Computed values

## Sr3Ni4Cu4 [I-42m], copper-site cadmium (Cd_Cu), 1 in 12
PET-OMat-S (machine-learned potential) results
substitutional energy: -0.23 eV

## Pb3HfZr2O9 [P3m1], lead-site tin (Sn_Pb) (site 3 of 3), 1 in 9
SevenNet-l3i5 (machine-learned potential) results
substitutional energy: 0.10 eV

## 4H-tin(IV) sulfide, tin-site manganese (Mn_Sn), 1 in 18
HSE06 results
remark: doubtful: it includes the strain energy of another functional's geometry
substitutional energy: -0.05 eV

## SnSi2N4 [Cc], nitrogen-site carbon (C_N) (site 2 of 4), 1 in 16
vdW-DF-cx results
remark: doubtful: it includes the strain energy of another functional's geometry
substitutional energy: 3.12 eV

## RbC2O2 [P-1], carbon-site silicon (Si_C), 1 in 12
SOGGA11 results
remark: doubtful: it includes the strain energy of another functional's geometry
substitutional energy: -0.12 eV

## Sr2In3 [C2/m], indium-site lead (Pb_In) (site 1 of 3), 1 in 18
PBEsol results
substitutional energy: -0.20 eV

## TiAuAl [I4mm], aluminum-site indium (In_Al), 1 in 9
HSE06 results
substitutional energy: 0.82 eV

## α-V2O5 [Pmmn], As substituting for O (1-fold site), 1 in 20
r2SCAN+rVV10 results
substitutional energy: 2.29 eV

## thortveitite-type YDS, silicon-site titanium (Ti_Si), 1 in 6
PBEsol results
substitutional energy: -0.32 eV

## AuInBi [C2/m], bismuth-site arsenic (As_Bi), 1 in 8
r2SCAN+SOC results
remark: doubtful: it includes the strain energy of another functional's geometry
substitutional energy: 0.40 eV

## ordered Ga0.25Al0.75P0.5Sb0.5 [Cm], antimony-site tin (Sn_Sb) (site 2 of 2), 1 in 12
r2SCAN results
remark: doubtful
substitutional energy: 1.14 eV

## CsTlBr2 [R-3m], bromine-site chlorine (Cl_Br), 1 in 14
HSE06 results
remark: doubtful: it includes the strain energy of another functional's geometry
substitutional energy: -0.16 eV

## Mg2RhAl3 [R-3m], Ru substituting for Rh, 1 in 4
PBEsol results
substitutional energy: 0.61 eV

## Pt3Al [I4/mcm], aluminum-site silicon (Si_Al), 1 in 8
PBEsol results
substitutional energy: 0.76 eV

## SrCa2Pd2 [P4/mbm], Ni substituting for Pd, 1 in 12
HSE06 results
substitutional energy: 1.72 eV

## L12 trinickel silicide, silicon-site bismuth (Bi_Si), 1 in 8
PBEsol results
substitutional energy: 3.19 eV

## TiTa5Al2C4 [P3m1], aluminum-site silicon (Si_Al) (next to 6 Al and 6 Ta), 1 in 8
PET-OMAD-S (machine-learned potential) results
substitutional energy: 0.11 eV

## SrFe2OSe2 [Pmmn], strontium-site calcium (Ca_Sr), 1 in 4
r2SCAN+rVV10 results
remark: not the ground state; doubtful: it includes the strain energy of another functional's geometry
substitutional energy: 0.24 eV

## CrMnRh4Al2 [P4/mmm], chromium-site tungsten (W_Cr), 1 in 4
r2SCAN results
substitutional energy: 0.33 eV

## ordered BaMg0.5Zn1.5Si2 [P-4m2], barium-site lanthanum (La_Ba), 1 in 8
BEEF-vdW results
remark: doubtful: it includes the strain energy of another functional's geometry
substitutional energy: -0.84 eV

## SrAu2Ga2 [Cmme], Ge substituting for Ga (5-fold site), 1 in 12
GAM results
remark: doubtful: it includes the strain energy of another functional's geometry
substitutional energy: 0.22 eV

## TiSnPt2Se8 [P-1], Sb substituting for Se (site 4 of 4), 1 in 16
optB88-vdW results
substitutional energy: 1.23 eV

## D022 tantalum trialuminide, aluminum-site magnesium (Mg_Al) (site 1 of 2), 1 in 27
PET-MAD-S 1.6 (machine-learned potential) results
substitutional energy: 0.88 eV

## A15 Cr3Ge, germanium-site tin (Sn_Ge), 1 in 8
vdW-DF-cx results
substitutional energy: 1.60 eV